Computed values

hexagonal Zr$_{5}$ZnSb$_{3}$ (zirconium zinc antimonide) [P6$_{3}$/mcm, hexagonal] by r2SCAN => energy of formation -0.81 eV per atom
monoclinic AgBi$_{11}$In$_{20}$O$_{48}$ (silver bismuth indium oxide) [C2, monoclinic] by r2SCANh => energy of formation -1.46 eV per atom
Ge5V6O25 [R-3] by r2SCAN => energy of formation -2.17 eV per atom
rhombohedral Zn$_{5}$CaSr$_{3}$Na$_{2}$Si$_{5}$ [R3m, rhombohedral] by r2SCAN+rVV10 => energy of formation -0.41 eV per atom
triclinic Rh$_{5}$Ru$_{2}$O$_{12}$ (rhodium ruthenium oxide) [P$\bar{1}$, triclinic] by r2SCAN => energy of formation -0.94 eV per atom
K2BeF4 [Pnma] by r2SCAN => energy of formation -3.32 eV per atom
Mg5ZnN4 [Pmmn] by HSE06 => energy of formation -0.57 eV per atom
N-phase NbNaO$_{3}$ by r2SCAN+rVV10 => energy of formation -2.80 eV per atom [lab value: NbNaO3 (orthorhombic, Pbcm): formation enthalpy -1287 kJ/mol (298 K)]
tetragonal TaCu$_{2}$AgTe$_{2}$S$_{2}$ [I$\bar{4}$m2, tetragonal] by r2SCAN => energy of formation -0.49 eV per atom
trigonal Sr$_{2}$Hf$_{6}$N$_{9}$ (strontium hafnium nitride) [P$\bar{3}$1m, trigonal] by r2SCAN => energy of formation -1.79 eV per atom
orthorhombic ScNiB$_{4}$ (scandium nickel boride) [Pbam, orthorhombic] by r2SCAN => energy of formation -0.60 eV per atom
rhombohedral intermetallic Zr$_{2}$W$_{3}$Re [R$\bar{3}$m, rhombohedral] by r2SCAN => energy of formation -0.23 eV per atom